cubic CoSe2(001) slab (No. 205), 5.8-Å-thick slab by r2SCAN => largest spin moment on one atom 1.077 μB
double perovskite Ba2LiOsO6 by PBE => largest spin moment on one atom 0.236 μB
As, substitutional Te in a sheet, 1 in every 32 substituted by MS2 => largest spin moment on one atom 0.167 μB
MnBiS2Cl (No. 12) by PBEsol => largest spin moment on one atom 4.253 μB
CsBr (No. 139), Se replacing Br, (001)-oriented, in-plane biaxial strain of -1.5%, 1 of 16 sites doped by PBE (remark: doubtful) => largest spin moment on one atom 0.350 μB
HfVO4 (P21), (001) surface, 14.9 Å film by LDA => largest spin moment on one atom 1.020 μB
TaVO4 (No. 65) by HSE06 => largest spin moment on one atom 1.516 μB
M'-type DyTaO4 by HSE06 (remark: not the ground state) => largest spin moment on one atom 4.937 μB